{"formula": "V solute at the Σ7(21-30)[0001] STGB in hcp Ru", "case": "A = 0.61 nm² per solute", "xc": "PBEsol", "remark": "the same calculation in r2SCAN missed its lab check", "segregation energy from a substitutional site in bulk Ru (negative if bound) (most stable site) [eV]": -0.47}